Calculated properties

r2SCAN, for its lowest face predicts that Ti$_3$VC$_4$ (space group Cmmm, No. 65) has a surface energy of 1.56 J/m² and a work function of 4.15 eV.
r2SCAN, for its lowest face predicts that Co$_3$RuO$_8$ (space group Immm, No. 71) has a surface energy of 1.05 J/m² and a work function of 6.81 eV.
r2SCAN, for its lowest face predicts that Ag$_6$ZnIn$_3$ (space group P2$_1$/m, No. 11) has a surface energy of 0.61 J/m² and a work function of 4.24 eV.
r2SCAN+rVV10, for its lowest face gives CdSn$_2$As$_2$ (space group R$\bar{3}$m, No. 166) a surface energy of 0.51 J/m² and a work function of 4.48 eV.
r2SCAN, for its lowest face gives CaZr$_3$O (space group Cmcm, No. 63) a surface energy of 0.95 J/m² and a work function of 3.12 eV.
r2SCAN, for its lowest face predicts that Zr$_2$MnFe$_3$ (space group R$\bar{3}$m, No. 166) has a surface energy of 2.26 J/m² and a work function of 3.85 eV.
r2SCAN, for its lowest face predicts that Sc$_4$C$_2$As (space group Cmcm, No. 63) has a surface energy of 1.13 J/m² and a work function of 3.48 eV.
r2SCAN+rVV10, for its lowest face predicts that Pr4BBr5 (space group C2/m) has a surface energy of 0.23 J/m² and a work function of 3.10 eV.
r2SCAN, for its lowest face gives Hf$_4$GaN$_2$ (space group Cmcm, No. 63) a surface energy of 1.73 J/m² and a work function of 3.75 eV.
r2SCAN+rVV10, for its lowest face predicts that Rh$_3$Bi$_2$S$_2$ (space group C2/m, No. 12) has a surface energy of 0.39 J/m² and a work function of 4.59 eV.
r2SCAN, for its lowest face predicts that Zr4N5 (space group C2/m) has a surface energy of 1.29 J/m² and a work function of 3.17 eV.
r2SCAN, for its lowest face gives Ti$_2$Mn (space group I4/mmm, No. 139) a surface energy of 1.55 J/m² and a work function of 3.65 eV.
r2SCAN, for its lowest face predicts that La$_3$Hg (space group Pm$\bar{3}$m, No. 221) has a surface energy of 0.74 J/m² and a work function of 2.80 eV.
r2SCAN, for its lowest face predicts that HgIn$_4$P$_4$S (space group R3m, No. 160) has a surface energy of 0.62 J/m² and an ionisation potential (IP) of the facet of 5.55 eV.
r2SCAN, for its lowest face gives Ti$_2$GeC MAX phase (space group P6$_3$/mmc, No. 194) a surface energy of 1.83 J/m² and a work function of 4.05 eV.
r2SCAN, for its lowest face gives ScTaRu$_2$ (space group Fm$\bar{3}$m, No. 225) a surface energy of 2.55 J/m² and a work function of 4.27 eV.
r2SCAN, for its lowest face predicts that W$_2$B (space group I4/mcm, No. 140) has a surface energy of 3.18 J/m² and a work function of 5.02 eV.
r2SCAN+rVV10, for its lowest face gives Ho$_4$Te$_3$S$_4$ (space group C2/m, No. 12) (remark: 4f levels left out) a surface energy of 0.53 J/m² and an ionisation potential (IP) of the facet of 5.59 eV.
r2SCAN+rVV10, for its lowest face gives B1 BaO a surface energy of 0.53 J/m² and an ionisation potential (IP) of the facet of 3.23 eV.
r2SCAN, for its lowest face predicts that Hf$_3$Al$_4$C$_6$ (space group R$\bar{3}$m, No. 166) has a surface energy of 1.17 J/m² and a work function of 4.15 eV.
r2SCAN+D4, for its lowest face predicts that Nb2Se2S (space group P21/m) has a surface energy of 0.32 J/m² and a work function of 4.77 eV.
r2SCAN, for its lowest face predicts that Sr$_2$FeO$_4$ (space group I4/mmm, No. 139) has a surface energy of 0.65 J/m² and a work function of 2.54 eV.
r2SCAN, for its lowest face predicts that LaNi$_{12}$B$_6$ (space group Cmc2$_1$, No. 36) has a surface energy of 2.18 J/m² and a work function of 4.13 eV.
r2SCAN, for its lowest face predicts that Zn$_2$SiO$_4$ (space group Pbca, No. 61) has a surface energy of 0.72 J/m² and an ionisation potential (IP) of the facet of 7.50 eV.